DFT results

| Crystal | Space group | Case | Functional | Remark | Result |
|---|---|---|---|---|---|
| WMo2Si6 | - | (001) film, about 10 Å thick ({100} on the underlying tetragonal axes), with Ti for the outermost Mo | GGA-PBE | - | N(E) within ~0.2 eV of E_F 0.581 states/eV per atom; spin polarisation in the vicinity of the Fermi level 6.46 %; maximum site-projected spin moment 0.097 Bohr magnetons |
| Ni₂InSb (100) | #31 | 7.7 Å thin film | LDA | - | N(E) within ~0.2 eV of E_F 0.596 states/eV per atom |
| HfNi₂Si₂ (100) | #139 | 5.6 Å thin film | revPBE | - | N(E) within ~0.2 eV of E_F 0.769 states/eV per atom |
| TaNbN₂ | #44 | - | vdW-DF-C09 | doubtful | N(E) within ~0.2 eV of E_F 0.067 states/eV per atom |
| Ag (100) | #12 | 7.3 Å thin film | SCC-DFTB (tight binding) | - | N(E) within ~0.2 eV of E_F 0.396 states/eV per atom |
| TiNbSi₄ | #22 | - | RPBE | - | N(E) within ~0.2 eV of E_F 0.257 states/eV per atom |
| FeNiB2 | Pmn21 | (010) surface, 10.2 Å film | LDA | - | N(E) within ~0.2 eV of E_F 0.716 states/eV per atom |
| AlCu | P4/mmm | - | GGA-PBE | - | N(E) within ~0.2 eV of E_F 0.328 states/eV per atom; avg. Fermi velocity v_F 9.404 10⁵ m/s |
| TiNiSi₂ (100) | #31 | 5.7 Å thin film | r²SCAN+rVV10 | - | N(E) within ~0.2 eV of E_F 0.682 states/eV per atom |
| Heusler Co₂MnGa (110) | - | 8.1 Å thin film | GGA-PBE | - | N(E) within ~0.2 eV of E_F 0.971 states/eV per atom; maximum site-projected spin moment 3.153 Bohr magnetons |
| WC-type NbN | P-6m2 | (11-20) surface, 5.9 Å film | r²SCAN | - | N(E) within ~0.2 eV of E_F 0.610 states/eV per atom |
| TaC | - | (110) surface slab, t ≈ 10 Å, outermost Ta atoms replaced with Nb | PW91 | - | N(E) within ~0.2 eV of E_F 0.363 states/eV per atom |
| HfVGe (001) | #139 | 21.6 Å thin film | GGA-PBE | - | N(E) within ~0.2 eV of E_F 0.649 states/eV per atom |
| MoRu (112̄0) | #187 | 9.6 Å thin film | GGA-PBEsol | - | N(E) within ~0.2 eV of E_F 1.027 states/eV per atom |
| Ir₃Rh (100) | #139 | 3.8 Å thin film | GGA-PBEsol | - | N(E) within ~0.2 eV of E_F 2.030 states/eV per atom |
| IrPtSi₂ (010) | #26 | 18.1 Å thin film | LDA | - | N(E) within ~0.2 eV of E_F 0.175 states/eV per atom |
| LaPd2As2 | I4/mmm | - | LDA | - | N(E) within ~0.2 eV of E_F 0.313 states/eV per atom |
| Cr₂TiS₄ | #12 | - | AM05 | - | N(E) within ~0.2 eV of E_F 0.528 states/eV per atom; spin polarisation in the vicinity of the Fermi level 26.78 %; maximum site-projected spin moment 2.591 Bohr magnetons |
| Ni₂TlS₂ (101) | #139 | 7.1 Å thin film | GGA-PBEsol | - | N(E) within ~0.2 eV of E_F 0.941 states/eV per atom |
| YNbSe₄ | #10 | two-dimensional structure, 2 monolayers | PBE+D3(BJ) | doubtful | N(E) within ~0.2 eV of E_F 0.170 states/eV per atom |
| ScMo₂Ga₄ (101) | #139 | 8.2 Å thin film | GGA-PBEsol | - | N(E) within ~0.2 eV of E_F 0.544 states/eV per atom |
| Al2Cu | P-3m1 | - | GGA-PBEsol | - | N(E) within ~0.2 eV of E_F 0.269 states/eV per atom; avg. Fermi velocity v_F 9.384 10⁵ m/s |
| TiPtSi₂ (010) | #26 | 14.0 Å thin film | LDA | - | N(E) within ~0.2 eV of E_F 0.632 states/eV per atom |
| BaCu2As2 | I4/mmm | (101) surface, 3.9 Å film | r²SCAN | - | N(E) within ~0.2 eV of E_F 0.333 states/eV per atom |
| Cu3Sn | P63/mmc | (0001) surface, 6.4 Å film | LDA (VWN) | - | N(E) within ~0.2 eV of E_F 0.389 states/eV per atom |
| YP | #225 | - | r²SCAN | - | N(E) within ~0.2 eV of E_F 0.082 states/eV per atom |
| Ag₂CuSn (100) | #31 | 9.2 Å thin film | r²SCAN | - | N(E) within ~0.2 eV of E_F 0.239 states/eV per atom |
| fcc Cu (110) | - | 3.8 Å thin film | revPBE | doubtful | N(E) within ~0.2 eV of E_F 0.324 states/eV per atom |
| MnP-type CrP (100) | - | 10.7 Å thin film | GGA-PBE | doubtful | N(E) within ~0.2 eV of E_F 0.844 states/eV per atom; spin polarisation in the vicinity of the Fermi level -10.25 %; maximum site-projected spin moment 1.593 Bohr magnetons |
| WC-type ZrTe | - | - | revPBE | doubtful | N(E) within ~0.2 eV of E_F 0.163 states/eV per atom |
| HfMoC | #156 | - | GGA-PBE | - | N(E) within ~0.2 eV of E_F 0.651 states/eV per atom; avg. Fermi velocity v_F 2.105 10⁵ m/s; modulus of rigidity (Hill average) 59.15 GPa; Hill Young's modulus E_H 162.2 GPa; elastic stiffness coefficient c11 373.5 GPa; elastic stiffness coefficient c12 138.5 GPa |
| Cu2Sb-type Fe₂As (100) | - | 7.3 Å thin film | r²SCAN | - | N(E) within ~0.2 eV of E_F 0.699 states/eV per atom; spin polarisation in the vicinity of the Fermi level -29.85 %; maximum site-projected spin moment 2.968 Bohr magnetons |